the gas-phase ion-pair formation e⁻ + Nb(vinyl)F4 → NbF4⁻ + C2H3⁺ + e⁻
functional: r²SCAN-D4//ωB97X-D3(BJ)
remark: not checked against measurements
thermochemical threshold energy at 0 K: 10.14 eV

wurtzite AlN with substitutional Mg (8.33% of cations) and substitutional O (8.33% of anions), unstressed, disorder represented by a single Al44Mg4N44O4 quasirandom cell
functional: r²SCAN+rVV10
effective coordination number of Al: 4.0
mean bond length of Al: 1.885 Å
effective coordination number of Mg: 4.0
mean bond length of Mg: 2.023 Å
effective coordination number of N: 4.0
mean bond length of N: 1.889 Å

IrF4 adsorbed on Ir(111)
functional: RPBE//rev-vdW-DF2
remark: the same calculation in rev-vdW-DF2 missed its lab check on binding energies
harmonic free energy of adsorption at 10 Pa (200 °C): 0.01 eV
harmonic free energy of adsorption at 10 Pa (300 °C): 0.28 eV
harmonic free energy of adsorption at 10 Pa (400 °C): 0.54 eV

bilayer of α-In2Se3-type In2S3 (fourfold side down) on α-In2Se3-type In2S3 (fourfold side up) in AcBbA AcCbA stacking, stacking sequence read from the bottom up, capital letters denote anions
functional: optB86b-vdW
remark: not checked against measurements; a layer's own planes slip at some shifts, so it may keep its form only by symmetry; sensitive to the choice of valence shells
energy relative to AcBbA BaAcB stacking: 90.21 meV per unit cell
interlayer spacing between the facing atomic planes: 3.683 Å

amorphous SiO2 with 4.1 OH per nm², reaction O-H* + Si(OH)(OtBu)3 → O-Si(OtBu)3* + H2O (Si(OH)(OtBu)3 = tris(tert-butoxy)(hydroxy)silane), 1.45 nm² cell
functional: r²SCAN+rVV10
remark: this method missed its lab check on barriers; one patch of a glass that a learned potential made; the slab has a lower form
activation barrier (from the adsorbed state): 1.59 eV
transition-state energy (relative to the separated reactants): 0.05 eV

vacancy-compensated Pb-doped Pca2₁ ZrO2, Pb on 9.38% of cation sites and vacancies on 4.69% of O sites, zero external stress, one Zr29Pb3O61 SQS supercell, one domain, index 1 for the long axis and 3 for the polar axis, pointing along P relative to fluorite
functional: DFT-LDA
remark: not checked against measurements
elastic constant C11: 324 GPa
elastic constant C22: 283 GPa
elastic constant C33: 299 GPa
elastic constant C23: 91 GPa
elastic constant C13: 102 GPa
elastic constant C12: 123 GPa

Be-substituted rocksalt MgO (1 Be_Mg per 16-f.u. cell), (001) film clamped to the lattice of TiN, space group Cm, pseudocubic axes a ≤ b
functional: DFT (PBEsol)
remark: not checked against measurements; includes local shifts around the defects
mean polar displacement of Mg along a: 0.018 Å
mean polar displacement of Mg along b: 0.018 Å
mean polar displacement of Mg along c: 0.017 Å
ionic polarization from formal charges: 11.1 μC/cm²

a shorted capacitor of tetragonal (P4mm) PbTiO3 (001) between SrO-ended SrRuO3(001) electrodes, 9 cation planes thick, ending in TiO2, cubic perovskite SrRuO3 strained to fit the film, abrupt single-domain model, polarity named as it started
functional: r²SCAN+rVV10
remark: not checked against measurements; the film is so thin that its interfaces distort its middle; the film lost most of its polarization as it relaxed
out-of-plane zero-field polarization of the structure in the film's middle: 1.1 μC/cm²
out-of-plane strain in the film's middle (relative to the bulk at the same in-plane lattice): -5.1 %

trivalent Si center back-bonded to two Si atoms and one O atom near the Si(001)/Al2O3 interface, 0.6 Å into the Si from interface 1, the upper (001) face of Si against Al2O3, total charge +1, reaction: Si-H + H in a bond of the channel → bare Si + H2
functional: hybrid DFT (HSE06)
remark: one path at one site in one model; an end point may not be fully relaxed; more than one step, with one saddle converged; this method missed its lab check
energy of the transition state relative to the neutral dangling bond alone, H2 in the gas and a hole at the valence edge of Si: 0.32 eV

layer of adsorbed C2H5 on the Al-terminated γ-TiAl(110) slab, slab cell with a surface area of 1.37 nm²
functional: rev-vdW-DF2
remark: not checked against measurements
mean formation energy per adsorbate (0.7 per nm², against CH4(g) and H2(g)): 1.26 eV

Si-Si bond cleavage in SiH2F-SiH3 (a cluster model of silicon) by HF2⁻ in aqueous solution, 3 additional explicit water molecules, 1 M etchant, associative mechanism
functional: ωB97M-V/SMD//B3LYP-D4
remark: this method missed its lab check; no saddle was found, so a constrained structure stands in for it
Gibbs energy of the first transition state relative to the separated reactants (Si-F forms, 25 °C): 29.9 kJ/mol

one Ag atom on free-standing monolayer 1H-MoS2 with one S vacancy in the upper face, at 2% biaxial tension, where it lands from above, in a periodic sheet of 80 atoms
functional: HSE06+rVV10 on r²SCAN+rVV10 geometries
highest filled level relative to the vacuum (on the atom's side): -5.63 eV
lowest empty level relative to the vacuum (on the atom's side): -4.74 eV

hydroxyl-terminated α-Al2O3(0001), 15.3 bridging OH per nm², reaction O-H* + RuCp2 → O-Ru(C5H5)* + CpH (first ligand exchange), in-plane supercell area 1.37 nm²
functional: HSE06-D3(BJ)//r²SCAN+rVV10
remark: not checked against measurements
adsorption energy before reaction (negative if bound): -0.93 eV
reaction energy (from the separated reactants to the separated products): 1.66 eV
reaction energy (from the separated reactants to the separated products, at the best site found): 1.41 eV
reaction energy (from the separated reactants to the adsorbed products, before desorption): 2.63 eV

AbBcA BaCcB-stacked α-In2Se3 bilayer with the fourfold-coordinated sides facing outward, ε_biaxial = -2%, registry given bottom first, anions in caps
functional: DFT-LDA
remark: not checked against measurements; a layer's own planes slip at some shifts, so it may keep its form only by symmetry
interlayer spacing between the facing atomic planes: 2.837 Å
electrostatic potential step (vacuum above minus below): 35.2 mV
interlayer shear mode of rigid layers: 13.1 cm-1
interlayer breathing mode of rigid layers: 23.0 cm-1
mean electrostatic potential at the upper layer's atoms minus the lower's: 36.1 mV

glassy Ga2O3, Ga atom (with a share of the trapped electrons; neighbours O at 1.85, 1.92 and 1.97 Å; nearest metal Ga at 2.41 Å; 2.47 Å from the defect) at interstitial H (charge -1; as a hydroxyl; nearest metals Ga at 2.4 Å, Ga at 2.5 Å, Ga at 2.5 Å, Ga at 2.6 Å and Ga at 2.9 Å)
functional: DFT (r2SCAN)
remark: not checked against measurements; a learned potential made the glass; metals trap two of the electrons, and in HSE06 such forms are almost never as stable as charge +1; without the cell's charged background, about 0.2 eV higher per unit of positive charge; with the core hole its sign may differ
initial-state Ga 1s binding-energy shift (relative to its element's mean in the defect-free film): 0.10 eV
initial-state Ga 1s binding-energy shift (relative to the same atom without the defect): 0.18 eV

(110)-oriented Si with H surface termination, band of the Ge-H stretch of GeH bonded to Ge and two Si (2 modes per cell) at the reacting site before the step H* + H* → H2(g) (at two bonded surface atoms (Ge-H and Ge-H)), 1.3 nm² per periodic cell
functional: DFT (PBEsol)
harmonic wavenumber (intensity-weighted mean): 2004 cm-1